Q: What does HSE06 give for Zn at the Si position in Si2N2O (disilicon dinitride oxide) (Cmc2_1) (net spin 1 μB at charge -1 and 0 μB at charge -2)?
A: The mass-weighted displacement ΔQ between the charge states (-1/-2) is 1.49 amu^½ Å and the largest displacement of an atom between the charge states (-1/-2) is 0.14 Å.

Task: estimate the ωB97M-V//ωB97X-D3(BJ) result for gaseous SO2 (name: sulfur dioxide).
Answer: change in the cation's energy on relaxing from the neutral's geometry -0.17 eV and change in the anion's energy on relaxing from the neutral's geometry -0.33 eV

Q: What does r²SCAN+rVV10 give for (benzene)(1,3-cyclohexadiene)ruthenium adsorbed on amorphous SiO2 with 4.1 OH per nm² (coverage 0.69 per nm², intact) (remark: one small patch, and a learned potential made the glass; the surface is metastable, as it has a lower form)?
A: The net Bader charge on the adsorbate is 0.09 e and the vacuum level shift on adsorption is -0.23 eV.

Task: estimate the ωB97M-V/SMD//B3LYP-D4 result for hydrolysis of the Si–O bond in Si(OH)3-OAl(OH)2(H2O) (aluminum silicate cluster model) by water in aqueous solution (3 further explicit waters, in pure water, associative path) (remark: this method missed its lab check; includes the metal's uptake of water; the metal may hold too few waters; forms with a further bridge, which can be much lower, were left out).
Answer: electronic energy of the reactant complex relative to the separated reactants -80.4 kJ/mol, electronic energy of the first transition state relative to the separated reactants (Si-O forms and H transfer) -7.5 kJ/mol, electronic energy of the first intermediate relative to the separated reactants (adduct) -15.3 kJ/mol, electronic energy of the second transition state relative to the separated reactants (2 H transfers) 5.0 kJ/mol, electronic energy of the second intermediate relative to the separated reactants (adduct) -13.9 kJ/mol and electronic energy of the third transition state relative to the separated reactants (Si-O breaks) -8.4 kJ/mol

Task: estimate the RPBE-D3//r²SCAN+rVV10 result for CO on bare wurtzite-structured ZnO(10-10) (coverage 0.75 per nm², intact).
Answer: adsorption energy (negative if bound) -0.53 eV

Q: What does transition-state theory on optB88-vdW//r²SCAN+rVV10 give for the reaction HfCl4 → HfCl3* + Cl* at a full inhibitor layer of (dimethylamino)trimethylsilane (bound by SiMe3(NMe2) + H* → SiC3H9* + C2H7N; 2.8 per nm²) on Cu2O(100) with 5.6 bridging OH per 100 Å² (model for the native oxide on copper) (1.43 nm² cell, gas at 10 Pa) (remark: not checked against measurements; a product has no bond to the surface, and might desorb; a surface atom is drawn up, over an unknown barrier; with estimated vibrations)?
A: The log10 of the reverse rate constant in s⁻¹ (250 °C) is -7.4.

Q: What does HSE06 give for an oxygen divacancy in zircon (ZrSiO4) (in its lowest form at each charge) (remark: its two charges lie on unlike sites or axes; not checked against measurements)?
A: The transition level above valence band (+4/+1) is 3.40 eV.

Q: What does CCSD(T)//ωB97X-D3(BJ) give for the reaction AlH2(CF3)(g) + e⁻ → AlH(CF3)⁻(g) + H(g) (remark: not checked against measurements)?
A: The thermochemical threshold energy at 0 K is 1.67 eV.

Task: estimate the HSE06-D3(BJ)//r²SCAN+rVV10 result for (dimethylamino)dimethyl(3,3,3-trifluoropropyl)silane adsorbed on a-Si3N4 with an areal density of 4.3 per nm² for NH2 and 4.3 per nm² for NH (1.16 nm² cell) (remark: not checked against measurements; one patch of a glass that a learned potential made; the slab has a lower form).
Answer: molecular adsorption energy (negative if bound) -0.90 eV

Q: What does r²SCAN on r²SCAN+rVV10 geometries give for an unsupported (100) nanosheet comprising 5 cationic layers of m-Hf0.5Zr0.5O2 (P21/c) (Hf and Zr in alternate planes, bare) (remark: not checked against measurements)?
A: The surface energy (mean of both faces) is 2.05 J/m², the energy relative to the bulk monoclinic (P21/c) phase is 702.9 meV per cation and the magnitude of the difference between its faces' vacuum levels is 0.23 eV.

Q: What does HSE06-D3(BJ)//r²SCAN+rVV10 give for the reaction Sn (adatom) + Sb (top layer) → Sn (top layer) + Sb (adatom) (an adatom's exchange into the top layer) on clean Si(001)-2×1, with its top layer of Sb (2.36 nm² cell) (remark: not checked against measurements; the path was followed in a higher electronic state)?
A: The reaction energy is 0.78 eV.

Q: What does r²SCAN give for a Zn atom (bonded to 4 O; 3.54 Å from the defect) at interstitial H (charge +1; as a hydroxyl; nearest metals Zn at 2.6 Å, In at 2.7 Å, In at 2.8 Å, Ga at 3.2 Å and Ga at 3.2 Å) in reduced-density amorphous InGaZnO4 (ρ = 5.53 g cm⁻³) (remark: not checked against measurements; a learned potential made the glass; includes a lasting rearrangement of the glass; without the cell's charged background, about 0.2 eV higher per unit of positive charge; with the core hole its sign may differ)?
A: The initial-state Zn 1s binding-energy shift (relative to its element's mean in the defect-free film) is -0.02 eV and the initial-state Zn 1s binding-energy shift (relative to the same atom without the defect) is -0.19 eV.